Calculated properties

With ωB97X-D3(BJ), we obtain for gaseous MgCpCl⁻ (doublet, anion of: chloro(cyclopentadienyl)magnesium) a Hirshfeld charge of the magnesium atom of 0.10 e, a Hirshfeld partial charge on the cyclopentadienyl (Cp) ligand of -0.59 e, a Hirshfeld charge of the chlorine atom of -0.51 e, a Hirshfeld ρs(Mg) of 0.76, a Cp spin population (Hirshfeld) of 0.17 and a Hirshfeld ρs(Cl) of 0.07.